Task: estimate the r²SCAN result for SnPbCs$_2$Br$_2$Cl$_4$ in I4/mmm (remark: doubtful: the cell and its end members may not have kept one structure).
Answer: excess enthalpy over a mechanical mixture of Fm$\bar{3}$m Cs$_2$PbSnBr$_6$ and Fm$\bar{3}$m Cs$_2$PbSnCl$_6$ 2.168 meV per atom

Q: What does AM05 give for SnPbCs$_2$BrCl$_5$ in I4mm (remark: doubtful: it includes the strain energy of another functional's geometry)?
A: The excess enthalpy over a mechanical mixture of Fm$\bar{3}$m Cs$_2$PbSnBr$_6$ and Fm$\bar{3}$m Cs$_2$PbSnCl$_6$ is 1.304 meV per atom.